{"formula": "m-ZrO2", "case": "Ni dopant on a Zr site (Ni_Zr), charge -1, spin 1/2, about C1 symmetry, nucleus: O with 2 Zr at 2.01 to 2.09 Å and 1 Ni at 2.18 Å, 2.18 Å from the atom with the most spin", "xc": "PBEsol on HSE06 geometries", "isotropic ¹⁷O hyperfine coupling a [MHz]": -53.9, "axial ¹⁷O hyperfine coupling b (A∥ = a + 2b) [MHz]": -15.5, "quadrupole coupling eQVzz/h of ¹⁷O [MHz]": -2.81, "net spin on the atom (in its Voronoi cell) [electrons]": 0.101}
{"formula": "baddeleyite-type HfO2", "case": "Rh in an interstitial position (Rh_i), charge +2, spin 1/2, about Ci symmetry, nucleus: O with 3 Hf at 2.04 to 2.12 Å, 4.99 Å from the atom with the most spin, mean of 2 alike", "xc": "r²SCAN on HSE06 geometries", "remark": "in a test radical the isotropic part was over 25% off the all-electron value", "isotropic ¹⁷O hyperfine coupling a [MHz]": -1.37, "axial ¹⁷O hyperfine coupling b (A∥ = a + 2b) [MHz]": -0.81}
{"formula": "α-Al2O3", "sg": "R-3c", "case": "Ga on Al's site next to a vacancy of Al, charge -1, spin 1, about C1 symmetry, nucleus: O with 4 Al at 1.86 to 2.04 Å, 9.21 Å from the atom with the most spin", "xc": "PBEsol on HSE06 geometries", "isotropic ¹⁷O hyperfine coupling a [MHz]": -5.44, "axial ¹⁷O hyperfine coupling b (A∥ = a + 2b) [MHz]": -11.4, "quadrupole coupling eQVzz/h of ¹⁷O [MHz]": -0.99, "net spin on the atom (in its Voronoi cell) [electrons]": 0.140}
{"formula": "ordered Hf0.5Zr0.5O2", "sg": "Pc, No. 7", "case": "La–C complex (La_Zr–C_O), polar orthorhombic phase, Hf and Zr in alternate (001) planes, charge 0, spin 1/2, on the O site with 1 Hf and 2 Zr at a mean 2.11 Å, about C1 symmetry, nucleus: O with 2 Hf at 2.05 to 2.15 Å and 1 Zr at 2.14 Å, 2.86 Å from the atom with the most spin", "xc": "DD-PBE0 on HSE06 geometries", "isotropic ¹⁷O hyperfine coupling a [MHz]": -9.61, "axial ¹⁷O hyperfine coupling b (A∥ = a + 2b) [MHz]": -3.11, "quadrupole coupling eQVzz/h of ¹⁷O [MHz]": 2.11, "net spin on the atom (in its Voronoi cell) [electrons]": 0.022}